| compound | symmetry | system | theory | remark | result |
|---|---|---|---|---|---|
| zincblende GeSi | F-43m, #216 | temperature: 300 | Boltzmann equation in r2SCAN+rVV10 | - | average κ_lat (r2SCAN+vdW, 300 K) 136.5 W/(m K); smallest eigenvalue of the κL tensor at 300 K (r2SCAN-BTE) 136.47 W/(m K); max/min LTC anisotropy at 300 K (DFT-r2SCAN + BTE) 1.00; average phonon broadening relative to mode frequency at 300 K from the BTE with the r2SCAN functional 0.20 %; ratio of coherence conductivity κc to total lattice thermal conductivity κL at 300 K (BTE with the r2SCAN functional) 0.00 % |
| InSnGeAs | R3m | temperature: 300 | Boltzmann equation in r2SCAN+rVV10 | without scattering by electrons | average κ_lat (r2SCAN+vdW, 300 K) 24.1 W/(m K); smallest eigenvalue of the κL tensor at 300 K (r2SCAN-BTE) 23.98 W/(m K); max/min LTC anisotropy at 300 K (DFT-r2SCAN + BTE) 1.02 |
| AlIrSe₃ | R3m, #160 | temperature: 300 | Boltzmann equation in r2SCAN+rVV10 | - | average κ_lat (r2SCAN+vdW, 300 K) 24.3 W/(m K); smallest eigenvalue of the κL tensor at 300 K (r2SCAN-BTE) 2.68 W/(m K); max/min LTC anisotropy at 300 K (DFT-r2SCAN + BTE) 13.06; average phonon broadening relative to mode frequency at 300 K from the BTE with the r2SCAN functional 0.40 %; ratio of coherence conductivity κc to total lattice thermal conductivity κL at 300 K (BTE with the r2SCAN functional) 0.00 % |
| Rb2MgHgCdTe4 | I222 | temperature: 300 | Boltzmann equation in r2SCAN+rVV10 | - | average κ_lat (r2SCAN+vdW, 300 K) 0.35 W/(m K); smallest eigenvalue of the κL tensor at 300 K (r2SCAN-BTE) 0.30 W/(m K); max/min LTC anisotropy at 300 K (DFT-r2SCAN + BTE) 1.28; average phonon broadening relative to mode frequency at 300 K from the BTE with the r2SCAN functional 5.58 %; ratio of coherence conductivity κc to total lattice thermal conductivity κL at 300 K (BTE with the r2SCAN functional) 29.75 % |
| Cs3SbTe4 | Pnma | temperature: 300 | Boltzmann equation in r2SCAN+rVV10 | - | average κ_lat (r2SCAN+vdW, 300 K) 0.24 W/(m K); smallest eigenvalue of the κL tensor at 300 K (r2SCAN-BTE) 0.20 W/(m K); max/min LTC anisotropy at 300 K (DFT-r2SCAN + BTE) 1.44; average phonon broadening relative to mode frequency at 300 K from the BTE with the r2SCAN functional 6.60 %; ratio of coherence conductivity κc to total lattice thermal conductivity κL at 300 K (BTE with the r2SCAN functional) 48.34 % |
| MoSCl | F-43m | temperature: 300 | Boltzmann equation in r2SCAN+rVV10 | - | average κ_lat (r2SCAN+vdW, 300 K) 8 W/(m K); smallest eigenvalue of the κL tensor at 300 K (r2SCAN-BTE) 7.98 W/(m K); max/min LTC anisotropy at 300 K (DFT-r2SCAN + BTE) 1.00; average phonon broadening relative to mode frequency at 300 K from the BTE with the r2SCAN functional 0.51 %; ratio of coherence conductivity κc to total lattice thermal conductivity κL at 300 K (BTE with the r2SCAN functional) 1.33 % |
| CuBe₂AlTe₄ | I-4, #82 | temperature: 300 | Boltzmann equation in r2SCAN+rVV10 | - | average κ_lat (r2SCAN+vdW, 300 K) 19.4 W/(m K); smallest eigenvalue of the κL tensor at 300 K (r2SCAN-BTE) 18.05 W/(m K); max/min LTC anisotropy at 300 K (DFT-r2SCAN + BTE) 1.11; average phonon broadening relative to mode frequency at 300 K from the BTE with the r2SCAN functional 0.74 %; ratio of coherence conductivity κc to total lattice thermal conductivity κL at 300 K (BTE with the r2SCAN functional) 0.27 % |
| Be₂PoTe | R3m, #160 | temperature: 300 | Boltzmann equation in r2SCAN+rVV10 | - | average κ_lat (r2SCAN+vdW, 300 K) 43.8 W/(m K); smallest eigenvalue of the κL tensor at 300 K (r2SCAN-BTE) 33.38 W/(m K); max/min LTC anisotropy at 300 K (DFT-r2SCAN + BTE) 1.47; average phonon broadening relative to mode frequency at 300 K from the BTE with the r2SCAN functional 0.36 %; ratio of coherence conductivity κc to total lattice thermal conductivity κL at 300 K (BTE with the r2SCAN functional) 0.15 % |
| B₂BiAs | P-4m2, #115 | temperature: 300 | Boltzmann equation in r2SCAN+rVV10 | - | average κ_lat (r2SCAN+vdW, 300 K) 145.5 W/(m K); smallest eigenvalue of the κL tensor at 300 K (r2SCAN-BTE) 85.89 W/(m K); max/min LTC anisotropy at 300 K (DFT-r2SCAN + BTE) 2.04; average phonon broadening relative to mode frequency at 300 K from the BTE with the r2SCAN functional 0.10 %; ratio of coherence conductivity κc to total lattice thermal conductivity κL at 300 K (BTE with the r2SCAN functional) 0.00 % |
| CuAlGe2P4 | I-4 | temperature: 300 | Boltzmann equation in r2SCAN+rVV10 | - | average κ_lat (r2SCAN+vdW, 300 K) 40.1 W/(m K); smallest eigenvalue of the κL tensor at 300 K (r2SCAN-BTE) 38.46 W/(m K); max/min LTC anisotropy at 300 K (DFT-r2SCAN + BTE) 1.06; average phonon broadening relative to mode frequency at 300 K from the BTE with the r2SCAN functional 0.68 %; ratio of coherence conductivity κc to total lattice thermal conductivity κL at 300 K (BTE with the r2SCAN functional) 0.24 % |
| LiBaN | Pca2₁, #29 | temperature: 300 | Boltzmann equation in r2SCAN+rVV10 | - | average κ_lat (r2SCAN+vdW, 300 K) 2.72 W/(m K); smallest eigenvalue of the κL tensor at 300 K (r2SCAN-BTE) 1.27 W/(m K); max/min LTC anisotropy at 300 K (DFT-r2SCAN + BTE) 4.25; average phonon broadening relative to mode frequency at 300 K from the BTE with the r2SCAN functional 5.30 %; ratio of coherence conductivity κc to total lattice thermal conductivity κL at 300 K (BTE with the r2SCAN functional) 16.00 % |
| chalcopyrite MgSnAs₂ | I-42d, #122 | temperature: 300 | Boltzmann equation in r2SCAN+rVV10 | - | average κ_lat (r2SCAN+vdW, 300 K) 13.1 W/(m K); smallest eigenvalue of the κL tensor at 300 K (r2SCAN-BTE) 12.89 W/(m K); max/min LTC anisotropy at 300 K (DFT-r2SCAN + BTE) 1.05; average phonon broadening relative to mode frequency at 300 K from the BTE with the r2SCAN functional 0.77 %; ratio of coherence conductivity κc to total lattice thermal conductivity κL at 300 K (BTE with the r2SCAN functional) 0.93 % |
| PtSnO3 | R-3 | temperature: 300 | Boltzmann equation in r2SCAN+rVV10 | - | average κ_lat (r2SCAN+vdW, 300 K) 23.2 W/(m K); average phonon broadening relative to mode frequency at 300 K from the BTE with the r2SCAN functional 0.80 %; ratio of coherence conductivity κc to total lattice thermal conductivity κL at 300 K (BTE with the r2SCAN functional) 1.00 % |
| Tl2Sn2S5 | C2/c | temperature: 300 | Boltzmann equation in r2SCAN+rVV10 | - | average κ_lat (r2SCAN+vdW, 300 K) 0.71 W/(m K); smallest eigenvalue of the κL tensor at 300 K (r2SCAN-BTE) 0.55 W/(m K); max/min LTC anisotropy at 300 K (DFT-r2SCAN + BTE) 1.59; average phonon broadening relative to mode frequency at 300 K from the BTE with the r2SCAN functional 3.52 %; ratio of coherence conductivity κc to total lattice thermal conductivity κL at 300 K (BTE with the r2SCAN functional) 20.06 % |
| Mg₂GeP₂Se | I-4m2, #119 | temperature: 300 | Boltzmann equation in r2SCAN+rVV10 | - | average κ_lat (r2SCAN+vdW, 300 K) 14.6 W/(m K); smallest eigenvalue of the κL tensor at 300 K (r2SCAN-BTE) 6.81 W/(m K); max/min LTC anisotropy at 300 K (DFT-r2SCAN + BTE) 2.72; average phonon broadening relative to mode frequency at 300 K from the BTE with the r2SCAN functional 0.91 %; ratio of coherence conductivity κc to total lattice thermal conductivity κL at 300 K (BTE with the r2SCAN functional) 0.64 % |